Calculated properties

formula & symmetry & system & functional & remark & result \\
\hline
TiSi$_2$ & Fddd & randomly distributed substitutional C on Si sites, Si-site fraction 18%, overall site fraction 11.9/100, no phonons, direction-averaged & PBEsol + Kubo-Greenwood & not checked against measurements; the lattice partly rebuilt itself on relaxing & residual resistivity 164 μΩ cm; residual resistivity per defect concentration 14 μΩ cm per % of sites \\
bilayer of MoSSe (S-Mo-Se from the bottom) on MoSSe (Se-Mo-S from the bottom) sliding from AbA BcB to AbA CaC stacking & - & stacking listed bottom to top, anions in uppercase & DFT-LDA & the same calculation in r2SCAN+rVV10 missed its lab check & width of a shear domain wall (Frenkel-Kontorova model) 3.39 nm \\